Calculated properties

## MoOS in F-43m, +1.8% [001]/[110] shear strain
PBE0@PBE results
total magnetic moment per atom: 0.67 Bohr magnetons per atom